Q: What does DFT (PBEsol) give for antipolar orthorhombic (Pbca) Hf₀.₅Zr₀.₅O₂ co-doped with 6.25 cat.% Ca and 12.5 cat.% Ta (stress-free, one quasi-random Hf13Zr13Ta4Ca2O64 cell) (remark: not checked against measurements)?
A: The smallest pseudocubic lattice constant is 5.004 Å, the median of the three pseudocubic lattice parameters is 5.062 Å and the length of the longest pseudocubic cell edge is 5.232 Å.

Q: What does r2SCAN meta-GGA give for Ga-doped polar orthorhombic ZrO₂ (Pca2₁) with Ga on 6.25% of cation sites and charge-compensating vacancies on 1.56% of O sites (clamped to the polar phase's (111) plane at 0% biaxial strain, in its own lowest orientation, one quasi-random Zr30Ga2O63 cell) (remark: not checked against measurements)?
A: The smallest pseudocubic lattice constant is 5.060 Å, the median of the three pseudocubic lattice parameters is 5.084 Å and the length of the longest pseudocubic cell edge is 5.285 Å.

Task: estimate the r2SCAN+rVV10 result for the antipolar Pbca phase of HfO₂ with Mg substituted on 6.25% of the cation sites and 3.12% of the O sites vacant for charge compensation (clamped to the polar phase's (111) plane at -2% biaxial strain, in its own lowest orientation, one quasi-random Hf30Mg2O62 cell) (remark: not checked against measurements).
Answer: smallest pseudocubic lattice constant 4.974 Å, median of the three pseudocubic lattice parameters 5.040 Å and length of the longest pseudocubic cell edge 5.156 Å

Q: What does DFT (PBEsol) give for Sc/W co-substituted ZrO₂ (monoclinic, P21/c) with cation fractions of 6.25% and 3.12%, respectively (stress-free, one quasi-random Zr29Sc2WO64 cell) (remark: not checked against measurements)?
A: The smallest pseudocubic lattice constant is 5.118 Å, the median of the three pseudocubic lattice parameters is 5.199 Å and the length of the longest pseudocubic cell edge is 5.288 Å.

Task: estimate the DFT-LDA result for (Ba, W)-codoped t-HfO₂ (P42/nmc) with dopants on 6.25% and 6.25% of cation sites, respectively (stress-free, one quasi-random Hf28Ba2W2O64 cell) (remark: not checked against measurements; the tetragonal cell is distorted, and is tetragonal only on average).
Answer: smallest pseudocubic lattice constant 5.070 Å, median of the three pseudocubic lattice parameters 5.093 Å and length of the longest pseudocubic cell edge 5.138 Å

Q: What does HSE06 hybrid DFT give for 3.12 cat.% Ca-doped tetragonal Hf₀.₅Zr₀.₅O₂ (P42/nmc) with 1.56% compensating plus 1.56% uncompensated vacancies on the O sites (stress-free, one quasi-random Zr16Hf15CaO62 cell) (remark: not checked against measurements)?
A: The smallest pseudocubic lattice constant is 5.076 Å, the median of the three pseudocubic lattice parameters is 5.079 Å and the length of the longest pseudocubic cell edge is 5.180 Å.

Task: estimate the r2SCAN+rVV10 result for the antipolar Pbca phase of Hf₀.₅Zr₀.₅O₂ with Ba substituted on 6.25% of the cation sites and 3.12% of the O sites vacant for charge compensation (clamped to the polar phase's (001) plane at -2% biaxial strain, in its own lowest orientation, one quasi-random Hf15Zr15Ba2O62 cell) (remark: not checked against measurements).
Answer: smallest pseudocubic lattice constant 4.934 Å, median of the three pseudocubic lattice parameters 5.191 Å and length of the longest pseudocubic cell edge 5.296 Å

Task: estimate the r2SCAN+rVV10 result for the antipolar Pbca phase of Hf₀.₇₅Zr₀.₂₅O₂ with La substituted on 12.5% of the cation sites and 3.12% of the O sites vacant for charge compensation (stress-free, one quasi-random Hf21Zr7La4O62 cell) (remark: not checked against measurements).
Answer: smallest pseudocubic lattice constant 5.065 Å, median of the three pseudocubic lattice parameters 5.150 Å and length of the longest pseudocubic cell edge 5.287 Å

Task: estimate the r2SCAN meta-GGA result for HfO₂ (Pbcn, SG 60) with lanthanum at 6.25% of cation sites, charge neutrality being kept by oxygen vacancies at 1.56% of oxygen sites (clamped to the polar phase's (001) plane at -1% biaxial strain, in its own lowest orientation, one quasi-random Hf30La2O63 cell) (remark: not checked against measurements).
Answer: smallest pseudocubic lattice constant 5.006 Å, median of the three pseudocubic lattice parameters 5.228 Å and length of the longest pseudocubic cell edge 5.693 Å

Task: estimate the r2SCAN meta-GGA result for the antipolar Pbca phase of ZrO₂ with Tb substituted on 18.8% of the cation sites and 4.69% of the O sites vacant for charge compensation (stress-free, one quasi-random Zr26Tb6O61 cell) (remark: not checked against measurements; the antipolar phase is strongly distorted; a more distorted form of the stress-free antipolar phase is lower).
Answer: smallest pseudocubic lattice constant 5.119 Å, median of the three pseudocubic lattice parameters 5.181 Å and length of the longest pseudocubic cell edge 5.280 Å

Task: estimate the r2SCAN meta-GGA result for Al-doped antipolar Pbca ZrO₂ (Al on 6.25% of cation sites, compensating vacancies on 1.56% of O sites) with the dopants filling adjacent cation planes normal to the polar-phase c axis one after another (stress-free, Zr30Al2O63 cell) (remark: not checked against measurements).
Answer: smallest pseudocubic lattice constant 5.032 Å, median of the three pseudocubic lattice parameters 5.080 Å and length of the longest pseudocubic cell edge 5.237 Å

Task: estimate the r2SCAN+rVV10 result for P21/c monoclinic HfO₂ in which Se occupies 3.12% of the anion sites (stress-free, Hf32O62Se2 cell) (remark: not checked against measurements).
Answer: smallest pseudocubic lattice constant 5.121 Å, median of the three pseudocubic lattice parameters 5.224 Å and length of the longest pseudocubic cell edge 5.252 Å